We ran r²SCAN on r²SCAN+rVV10 geometries on a surface Ru atom (bonded to 9 Ru, and to O of the adsorbate; level with the adsorbate-free surface's top heavy atom) beside intact adsorbed butanal on pristine Ru(0001) (coverage 0.99 per nm²) and found that its Bader charge of Ru (ground state) is 0.16 e and its Bader charge of Ru (with the core hole, counting its charge) is -0.13 e.